When the reaction (O)2SiH(NMe2)* + H2O → (O)2SiH(OH)* + HNMe2 (co-reactant's ligand exchange; following O-H* + SiH(NMe2)3 → O-SiH(NMe2)2* + HNMe2 and then O-H* + O-SiH(NMe2)2* → (O)2SiH(NMe2)* + HNMe2; the grafted Si is bonded to two O of the surface) on amorphous SiO2 with 4.1 OH per nm² (1.45 nm² cell) is calculated with transition-state theory on HSE06-D3(BJ)//r2SCAN+rVV10 with a ωB97M-V cluster correction (remark: r2SCAN+rVV10 missed its lab check on barriers; one patch of a glass that a learned potential made), the log10 of the rate of crossing the barrier in s⁻¹ (from the gas at 1 Torr, per free site, 100 °C) is -2.5, the log10 of the rate of crossing the barrier in s⁻¹ (from the gas at 1 Torr, per free site, 200 °C) is -1.7, the log10 of the rate of crossing the barrier in s⁻¹ (from the gas at 1 Torr, per free site, 300 °C) is -1.2, the log10 of the rate of crossing the barrier in s⁻¹ (from the gas at 1 Torr, per free site, 400 °C) is -0.8, the log10 of the rate constant of crossing the barrier in s⁻¹ (from the adsorbed state, 100 °C) is 2.2 and the log10 of the rate constant of crossing the barrier in s⁻¹ (from the adsorbed state, 200 °C) is 4.3.
When acac loss from adsorbed Ir(CH2CH)(C2H4)(acac), giving Ir(CH2CH)(C2H4)* + acac*, on Ir(100) (acac: acetylacetonate) is calculated with harmonic transition-state theory on RPBE//rev-vdW-DF2 (remark: the saddle has no imaginary mode on a rigid slab; the barrier may be too low, as DFT didn't follow the whole path), the log10 of the forward rate constant in s⁻¹ (200 °C) is 4.7, the log10 of the forward rate constant in s⁻¹ (300 °C) is 6.1, the log10 of the forward rate constant in s⁻¹ (400 °C) is 7.0 and the log10 of the backward rate constant in s⁻¹ (300 °C, per site at unit coverages) is 0.6.